- cubic SrTiO3 (Pm-3m), Li on Ti's site: HSE (remark: this charge state isn't settled) nearest-neighbour distance d$_{NN}$ of Li (neighbour: O), charge +1 1.81 Å, Li dopant offset from the lattice site at q = +1 0.35 Å, nearest-neighbour distance d$_{NN}$ of Li (neighbour: O), charge 0 1.84 Å, Li dopant offset from the lattice site at q = 0 0.35 Å, nearest-neighbour distance d$_{NN}$ of Li (neighbour: O), charge -3 2.06 Å, Li dopant offset from the lattice site at q = -3 0.01 Å